First-principles data

compound; symmetry; system; functional; remark; result
rhombohedral S2 V3; R32, rhombohedral; -; LAK; -; density of states N(E) averaged over approximately E_F ± 0.2 eV 1.044 states/eV per atom
α-Sn; Fd-3m; +1% biaxial strain in the (001) plane, other dimensions held; PBEsol; -; density of states N(E) averaged over approximately E_F ± 0.2 eV 0.078 states/eV per atom
AuCuIn; F-43m; on the lattice of AuAgIn; r2SCAN; -; "density of states N(E) averaged over approximately E_F ± 0.2 eV 0.410 states/eV per atom; ⟨v_F⟩ 10.61 10⁵ m/s; free-carrier plasma energy averaged over all directions 7.817 eV; direction-averaged ρλ 9.255 10⁻¹⁶ Ω m²"
cubic Rb; Im-3m, cubic; at 6 GPa; AM05; -; "density of states N(E) averaged over approximately E_F ± 0.2 eV 0.937 states/eV per atom; ⟨v_F⟩ 5.451 10⁵ m/s"
NaCl-type ScAs; -; at 2 GPa; PW91; -; density of states N(E) averaged over approximately E_F ± 0.2 eV 0.130 states/eV per atom
rock-salt YS; Fm-3m, cubic; -0.8% biaxial strain in the (001) plane; PBEsol; -; "density of states N(E) averaged over approximately E_F ± 0.2 eV 0.428 states/eV per atom; ⟨v_F⟩ 9.117 10⁵ m/s; free-carrier plasma energy averaged over all directions 7.058 eV; in-plane Drude plasma frequency 7.083 eV; bare c-axis plasma frequency ω_p,c 7.006 eV; direction-averaged ρλ 9.595 10⁻¹⁶ Ω m²"
AlB2-type HfB2; P6/mmm; -; r2SCAN; -; "density of states N(E) averaged over approximately E_F ± 0.2 eV 0.096 states/eV per atom; free-carrier plasma energy averaged over all directions 4.828 eV; in-plane Drude plasma frequency 4.907 eV; bare c-axis plasma frequency ω_p,c 4.668 eV; direction-averaged ρλ 21.73 10⁻¹⁶ Ω m²; basal-plane ρλ 21.06 10⁻¹⁶ Ω m²"
trigonal Ag1 Cu1 Sn2; P-3m1, trigonal; -; PBEsol; -; "density of states N(E) averaged over approximately E_F ± 0.2 eV 0.337 states/eV per atom; ⟨v_F⟩ 10.71 10⁵ m/s; Hill-averaged shear modulus G_H 29.95 GPa; VRH Young's modulus 80.11 GPa; stiffness matrix element C11 115.4 GPa; stiffness matrix element C12 73.25 GPa"
hexagonal Hf1 N4 Ta1 Zr2; P-6m2, hexagonal; -; PW91; -; density of states N(E) averaged over approximately E_F ± 0.2 eV 0.372 states/eV per atom
cubic Al1 Cu3; Pm-3n, cubic; -; PBE; -; density of states N(E) averaged over approximately E_F ± 0.2 eV 0.266 states/eV per atom
orthorhombic B2 Ru1; Fddd, orthorhombic; -; WC; doubtful; density of states N(E) averaged over approximately E_F ± 0.2 eV 0.059 states/eV per atom
tetragonal Hf1 Zn3; I4/mmm, tetragonal; on the lattice of HfAl3; r2SCAN; -; "density of states N(E) averaged over approximately E_F ± 0.2 eV 0.820 states/eV per atom; ⟨v_F⟩ 4.768 10⁵ m/s; free-carrier plasma energy averaged over all directions 6.222 eV; in-plane Drude plasma frequency 6.004 eV; bare c-axis plasma frequency ω_p,c 6.637 eV; direction-averaged ρλ 7.782 10⁻¹⁶ Ω m²"
Y2C; R-3m; -3% uniaxial strain along [0001]; PBE; -; "density of states N(E) averaged over approximately E_F ± 0.2 eV 0.953 states/eV per atom; ⟨v_F⟩ 2.056 10⁵ m/s; E_strained − E_unstrained 6.719 meV atom⁻¹; stress along the uniaxial loading direction (positive for tension) -3.174 GPa"
β-LiAl; -; -; PBE; -; "density of states N(E) averaged over approximately E_F ± 0.2 eV 0.176 states/eV per atom; ⟨v_F⟩ 5.498 10⁵ m/s"
D022 TiAl3; I4/mmm; +1.6% uniaxial strain along [001], other dimensions held; PBE; -; "density of states N(E) averaged over approximately E_F ± 0.2 eV 0.426 states/eV per atom; ⟨v_F⟩ 4.739 10⁵ m/s; E_strained − E_unstrained 2.575 meV atom⁻¹; stress along the uniaxial loading direction (positive for tension) 3.381 GPa"
cubic Ni1 Sb1 Ti1; F-43m, cubic; -; AM05; -; "density of states N(E) averaged over approximately E_F ± 0.2 eV 1.211 states/eV per atom; ⟨v_F⟩ 2.348 10⁵ m/s"
tetragonal C2 Ta1 Ti1; P4/mmm, tetragonal; -; r2SCAN; -; "density of states N(E) averaged over approximately E_F ± 0.2 eV 0.283 states/eV per atom; ⟨v_F⟩ 7.346 10⁵ m/s"
CaF2-type PtGa2; -; +2% biaxial strain in the (110) plane, other dimensions held; PBEsol; -; "density of states N(E) averaged over approximately E_F ± 0.2 eV 0.415 states/eV per atom; ⟨v_F⟩ 9.784 10⁵ m/s; free-carrier plasma energy averaged over all directions 8.029 eV; direction-averaged ρλ 8.175 10⁻¹⁶ Ω m²; average in-plane stress (σ_xx + σ_yy)/2 (tensile > 0) 5.054 GPa"
tetragonal Ag1 Al2 Ti1; P4/mmm, tetragonal; -; revPBE; -; "density of states N(E) averaged over approximately E_F ± 0.2 eV 0.484 states/eV per atom; ⟨v_F⟩ 4.570 10⁵ m/s"
hexagonal As1 B1 Nb2; P63/mmc, hexagonal; on the lattice of Nb2CAs; revPBE; -; density of states N(E) averaged over approximately E_F ± 0.2 eV 0.281 states/eV per atom
cubic Ni1 Ta3; Pm-3m, cubic; -; LDA; -; "density of states N(E) averaged over approximately E_F ± 0.2 eV 1.180 states/eV per atom; ⟨v_F⟩ 3.656 10⁵ m/s"
rock-salt CdO; -; at 2 GPa; BLYP; -; density of states N(E) averaged over approximately E_F ± 0.2 eV 0.041 states/eV per atom
NbW3; P4/mmm; -; r2SCAN; -; "density of states N(E) averaged over approximately E_F ± 0.2 eV 0.355 states/eV per atom; ⟨v_F⟩ 8.070 10⁵ m/s; Hill-averaged shear modulus G_H 126.0 GPa; VRH Young's modulus 328.9 GPa; stiffness matrix element C11 443.6 GPa; stiffness matrix element C12 223.2 GPa"
cubic Ag2 Ge1 Li1; Fm-3m, cubic; on the lattice of LiCu2Ge; PBEsol; -; "density of states N(E) averaged over approximately E_F ± 0.2 eV 0.199 states/eV per atom; ⟨v_F⟩ 12.53 10⁵ m/s"